Calculated properties

Crystal & Symmetry & Method & Remark & Result \\
\hline
WNbZrSnS8 & P-1, No. 2 & GFN1-xTB (tight binding) & - & calculated band gap 0.0 eV \\
Ta2W2Ir & I4/mmm, No. 139 & GGA-PBEsol & without LO-TO splitting & highest zone-center phonon frequency 192 cm⁻¹ \\